Computed values

## aqueous [Ge(HO2)(OH)5]²⁻, octahedral, singlet, ligand bound by 1 O, protonated at O; ligand, in any protonation state: peroxide
ωB97M-V/SMD//B3LYP-D4 with no outer waters results
Ge–ligand Wiberg bond order (O donor): 0.47
min. Ge–O(hydroxo) Wiberg bond order (WBO): 0.51
greatest Wiberg bond index from Ge to a hydroxido ligand: 0.57